Calculated properties

Compound	Symmetry	Theory	Spin splitting at the bottom of the conduction band with the HSE06 hybrid functional [meV]	E_g (HSE06+SOC) [eV]	HSE06 spin splitting at the valence band maximum [meV]	CBM Rashba splitting coefficient calculated with HSE06 [eV Å]	Offset of the smallest direct gap above the band gap from the HSE06 hybrid functional with spin-orbit interaction [eV]	Valley splitting at the valence band maximum (HSE06) [meV]
Hg2 Pb1 S2 Se1	R3m	HSE06 with spin-orbit coupling	0.000	1.03	91	0.04	0.17	91